DFT results

Compound & Case & Functional & Remark & Se 3d core-level binding-energy shift relative to the mean line inside the defect-free monolayer WSe$_2$ [eV] & Initial-state part of the Se 3d shift (relative to the mean line inside the monolayer WSe2 without the defect) [eV] & Final-state (screening) part of the Se 3d shift (relative to the mean line inside the monolayer WSe2 without the defect) [eV] \\
\hline
amorphous HfO$_2$ film on a monolayer of WSe$_2$ & Se atom (bonded to 3 W at 2.49 to 2.52 Å; 3.0 Å from the defect's centre; 1.7 Å into the monolayer WSe2 from the interface) at an O dangling bond (backed by two Hf) with Cl in place of the O (charge 0; 0.9 Å into the amorphous HfO2 from the interface) in a stack & PBEsol ΔSCF on HSE06+D3(BJ) geometries & atoms' shifts narrowly missed their lab check; one small model of the interface & -0.16 & -0.16 & 0.00 \\